First-principles data

compound, system, method, remark, result
an S vacancy near the interface of h-BN on monolayer MoS2, "1.5 Å into the monolayer MoS2 from interface 1, total charge +1, reaction: H in the S vacancy → the vacancy + H on a nearby anion", HISS, one path at one site in one model; may include a change elsewhere in the stack; not checked against measurements, Ea (forward) 1.79 eV; activation energy of the reverse reaction 1.38 eV; reaction energy (negative = exothermic) 0.41 eV
gaseous RuCl2, name: ruthenium dichloride, binary-encounter-Bethe (BEB) theory on Hartree-Fock orbitals with an ωB97M-V threshold, not checked against measurements; Hartree-Fock's electronic state may differ from DFT's, total electron-impact ionization cross section Q_ion(12 eV) 0.217 Å²; total electron-impact ionization cross section Q_ion(15 eV) 1.62 Å²; total electron-impact ionization cross section Q_ion(20 eV) 4.27 Å²; total electron-impact ionization cross section Q_ion(30 eV) 7.67 Å²; total electron-impact ionization cross section Q_ion(50 eV) 10.3 Å²; total electron-impact ionization cross section Q_ion(70 eV) 10.8 Å²
"silicon (110), monolayer hydrogen-terminated (one H per top Si atom), after 7.2 H per nm² are replaced by chlorine", surface area of 1.25 nm² per cell, r2SCAN+rVV10, -, "initial mean Bader charge of surface Si later bonded to 1 added Cl 0.67 e; mean QTAIM (Bader) atomic charge of surface Si in the modified surface, 1 added Cl attached 0.67 e; starting mean length of the surviving Si–Si back bonds at surface Si to which 1 added Cl will be bonded 2.346 Å; mean interatomic distance along intact Si–Si back bonds in the modified surface, for surface Si binding 1 added Cl 2.335 Å"
amorphous InGaZnO4, "O atom (bonded to 3 In and 1 Ga; 3.92 Å from the defect) at an O vacancy holding one H (charge +1; as H on metal; the missing O was bonded to 2 Ga and 1 Zn; nearest metals Ga at 1.8 Å, Zn at 2.0 Å, Ga at 2.8 Å, In at 2.9 Å and In at 3.4 Å)", LAK on r2SCAN geometries, such values missed their lab check; a learned potential made the glass; includes a lasting rearrangement of the glass, ¹⁷O NMR quadrupolar coupling parameter C_Q -2.33 MHz
Ru(dmbd)(CO) adsorbed on Ru(10-15), "dmbd: 2,3-dimethylbutadiene", rev-vdW-DF2, -, minimum Ru(ads)-Ru(surf) bond distance 2.52 Å; minimum bond length from adsorbed-species carbon to surface ruthenium 2.04 Å; length of the longest Ru-C bond within the adsorbed species 2.14 Å; longest C-C bond length in the adsorbate 1.51 Å; adsorbate C–H bond length 1.14 Å; adsorbate C–O bond length 1.19 Å
Mg_Ti substitutional defect in amorphous Ti42Si8N50, site-averaged, DFT-r2SCAN, not checked against measurements; a learned potential made the glass, substitution energy with bulk Mg and bulk Ti as reference states 1.11 eV
reaction [Ni(H2O)6]²⁺ + CH3S⁻ ⇌ [Ni(CH3S)(H2O)5]⁺ + H2O in aqueous solution, "ligand, in any protonation state: methanethiolate", LC-ωPBE-D3(BJ)/SMD//B3LYP-D4 with no outer waters, the same calculation in ωB97M-V/SMD missed its lab check; the method's mean absolute error on like measurements is 8.8 log units, base-10 logarithm of the binding constant K at 25 °C 15.8
Pca2_1 ZrO2 (100) slab in vacuum (6 cation layers), "unpassivated film, in-plane lattice biaxially strained by +3%, c is the polar axis", HSE06 on r2SCAN+rVV10 geometries, this method missed its lab check; it may have no barrier to the lower form; only metastable; the k-mesh can miss a band edge, IE from the bulk valence band edge (higher-E_vac face) 8.28 eV; ionization energy from the bulk VBM at the surface with the lower vacuum level 8.14 eV
Ge(111) terminated by one H atom per outermost Ge atom, "reaction Ge-H* + HfCl4 → Ge-HfCl3* + HCl (ligand exchange on a hydrogen-ended surface), A = 1.25 nm² per surface cell", rev-vdW-DF2//r2SCAN+rVV10, not checked against measurements, "activation barrier from the adsorbed state 1.68 eV; energy of the transition state above the separated reactants 1.31 eV; reverse barrier from the adsorbed products 0.36 eV; overall barrier height, largest energy difference between any state and a later, higher one, counting desorption 1.68 eV"
w-GaN:Lu with Lu at 8.33% of cation sites, "(0001) thin film, in-plane biaxial strain -1%, one Ga44Lu4N48 quasirandom supercell, homogeneous ferroelectric switching along the path through the planar h-BN-like configuration", DFT-PBEsol, not checked against measurements, "energy barrier for polarization reversal 538.4 meV per formula unit; energy of the switched state relative to the initial state, with the dopant sites unchanged 0.0 meV per formula unit; c-axis spontaneous polarization, half the polarization change on switching 132.8 μC/cm2"
free pair of neutral copper and arsenic atoms, lowest-energy spin-unrestricted solution found, scalar-relativistic r2SCAN, -, net number of unpaired electrons at 2 Å 2
the gas-phase dissociation Ir(CO)(PF3)⁻ → Ir(CO)⁻ + PF3, -, ωB97M-V//ωB97X-D3(BJ), "not checked against measurements; unsure, as CCSD(T) disagrees; includes a large, rough spin-orbit shift", dissociation energy D_0 2.86 eV
the reaction Al(CH3)2BrCl* → Al(CH3)2Br* + Cl* on Al-terminated γ-TiAl(110), -, rev-vdW-DF2, "this method missed its lab check; no saddle, as the path falls straight to the products", peak energy of the proposed reaction pathway with respect to the adsorbed reactant 0.53 eV
bare W(110), "reaction HfCl4 → HfCl3* + Cl* at a full inhibitor layer of butylphosphonic acid (bound by BuPO3H2 → PC4H10O3* + ½ H2; 5.4 per nm²), less one molecule per cell,, 1.48 nm² cell, gas at 10 Pa", transition-state theory on optB88-vdW//r2SCAN+rVV10, "not checked against measurements; from a constrained structure, not a true saddle; the inhibitors move aside, over an unknown barrier; the reference layer relaxed to a lower form; the top may be a constrained point on the way into the layer; with estimated vibrations", "Arrhenius parameter Ea for the rate constant from the adsorbed state at 250 °C 1.03 eV; common logarithm of the forward reaction rate coefficient (per second, from the adsorbed state) at 250 °C 2.1; log10 of the back-reaction rate constant in s⁻¹ at 250 °C 6.0; log10 of the forward rate per site in s⁻¹ at 250 °C, ignoring the reverse reaction -5.1"
the aqueous oxidation of the Si-Si bond of SiH2(OH)-Si(SiH3)3 (a cluster model of silicon) by peracetic acid, "3 further explicit waters, etchant at 1 mol/L, multistep oxidation", LC-ωPBE-D3(BJ)/SMD//B3LYP-D4, this method missed its lab check; the change with temperature is unreliable, "log₁₀(k_TST/s⁻¹) per bond (80 °C, [etchant] = 1 M) -2.9"
gas-phase reaction SnMe3(OMe) → SnHMe3 + HCHO, -, transition-state theory on r2SCAN-D4//PBE0-D3(BJ), not checked against measurements, log10(k∞/s⁻¹) at 200 °C -9.4; log10(k∞/s⁻¹) at 300 °C -5.5; log10(k∞/s⁻¹) at 400 °C -2.7